Crystal, Space group, Case, Method, Remark, "Near-Fermi-level density of states (DOS, window half-width ≈ 0.4 eV) [states/eV per atom]"
Bi3 O1 Se3, "P6_3/m, hexagonal", "Cl on the O site (Cl_O), 1 out of 4", LDA, doubtful, 0.291